When monoclinic Fe₂Co₂BC (#6) is calculated with DFT (PBEsol), the d_min(C–first shell) is 1.864 Å and the maximum first-shell bond length around carbon is 1.919 Å. When hexagonal perovskite RbNiCl₃ is calculated with SevenNet-l3i5 (machine-learned potential), the lowest zone-center optical phonon frequency (negative if imaginary) is 39.55 1/cm. When hexagonal MgI₂ (#186) is calculated with PBE+D3(BJ) (remark: without LO-TO splitting), the highest optical phonon frequency at Γ is 292 1/cm. We ran DFT (PBEsol) on hexagonal ZnIn₂SiO₆ (#187) and found that its volume is 11.6 Å³ per atom. We ran DFT (PBEsol) on hexagonal Ta₄MnS₈ (#194) (shear strain of +1.5% between the [11̄00] and [112̄0] directions) (remark: not the ground state) and found that its magnetization M is 0.26 μB per atom. We ran PBE+D3(BJ) on W3NbS8 (P-6m2) and found that its density ρ is 7.055 g/cm³, its average nearest-neighbour interatomic distance is 2.421 Å, its lattice parameter along the a axis is 3.189 Å, its unit cell dimension c is 24.08 Å and its mean Nb-site bond distance (CN = 6) is 2.441 Å. We ran PET-OMat-S+D3(BJ) (machine-learned potential) on sulphotsumoite (Bi₃Te₂S) and found that its incompressibility is 39 GPa. We ran HSE06 hybrid DFT on monoclinic InTaAs₂Cl₂ (#6) ((001) biaxial strain, ε = +1.6%) and found that its computed Eg is 0.00 eV.